Task: estimate the GGA-PBEsol result for neutral antisite Zn on the In sublattice in tetragonal zinc indium sulfide (ZnIn₂S₄) (#141) (28-atom cell) (remark: doubtful: the moment doesn't fit the electron count, so bands are partly filled on this k-mesh).
Answer: net spin moment of the cell 0.559 μB and largest spin moment on one atom 0.050 μB

Task: estimate the HSE result for the (1 1 0) surface of chalcopyrite-type InCuTe₂ (6.5 Å film).
Answer: ionization energy 5.25 eV

Task: estimate the GGA-PBE result for neutral antisite B on the C sublattice in monoclinic LaB₂C₂ (#12) (30-atom cell).
Answer: density of states within about 0.4 eV of the Fermi level 0.174 states/eV per atom

Q: What does GGA-PBE give for the (11-20) surface of RhCo4Ni2 (R3m) (5.1 Å film)?
A: The density of states within about 0.2 eV of the Fermi level is 1.263 states/eV per atom, the spin polarisation near the Fermi level is -68.62 % and the largest spin moment on one atom is 2.004 μB.

Q: What does HSE06@PBE give for a two-dimensional structure of monoclinic hafnium zirconium sulfide (HfZr₂S₆) (#12) (2 layers)?
A: The electron affinity is 4.90 eV.

Q: What does PET-OMat-S (machine-learned potential) give for the (112̄0) surface of trigonal Pd-Ag-Cu-In compound PdAgCuIn (#156) (4.6 Å film)?
A: The surface energy is 0.81 J/m².

Task: estimate the GGA-PBE result for substitutional Si on the As site (next to 1 Al, 1 As and 2 Ga) in monoclinic gallium aluminum arsenide (GaAlAs₂) (#10) (1 in 16) (remark: doubtful: it includes the strain energy of another functional's geometry).
Answer: substitution energy 1.05 eV

Q: What does GGA-PBEsol give for the (1 0 0) surface of polar orthorhombic ZrO₂ (10.6 Å film)?
A: The electron affinity is 3.41 eV.
In experiments on ZrO2 (phase not stated), the electron affinity is 2.07 eV.

Q: What does AM05 give for the (112̄0) surface of CuPt-ordered GaInSb₂ (9.1 Å film) (remark: doubtful: it includes the strain energy of another functional's geometry)?
A: The surface energy is 0.41 J/m².

Q: What does LAK give for the (1 1 0) surface of tetragonal Pb₃S₂Se (#139) (6.0 Å film)?
A: The theoretical smallest direct gap is 2.057 eV.

Task: estimate the optB88-vdW result for tetragonal In-Sn-Pb compound In₄SnPb₃ (#121) (remark: doubtful: it includes the strain energy of another functional's geometry).
Answer: energy of mixing from InSn and InPb in the I-4m2 structure -5.962 meV/atom

Q: What does r²SCAN give for the (10-10) surface of α-NiS (P63/mmc) (9.0 Å film) (remark: doubtful: it includes the strain energy of another functional's geometry)?
A: The surface energy is 0.61 J/m².

Q: What does revPBE+D3(BJ) give for a neutral Al-on-As antisite (next to 4 Ga) in Ga2AlAs3 (P3m1) (24-atom cell, from the pure elements) (remark: doubtful: it includes the strain energy of another functional's geometry)?
A: The formation energy is 2.29 eV.

Q: What does DFT-LDA give for a neutral Pt vacancy in rhombohedral Pt-Cu compound PtCu₄ (#166) (35-atom cell)?
A: The density of states within about 0.4 eV of the Fermi level is 0.354 states/eV per atom.

Q: What does WC give for the (112̄0) surface of trigonal chromium platinum telluride (CrPtTe₂) (#164) (4.2 Å film)?
A: The magnetic moment is 0.61 μB per atom.

Q: What does r²SCAN give for a neutral Te vacancy in Na2Li2TeSe (R3m) (24-atom cell, from the pure elements)?
A: The formation energy is 3.83 eV.